First-principles data

LDA gives an atomically thin sheet of ordered BiSbSe0.5S0.5Te2 (remark: doubtful: it includes the strain energy of another functional's geometry) an alloy formation energy referenced to the corresponding BiSbSeTe2 and BiSbSTe2 sheets of 1.064 meV atom⁻¹.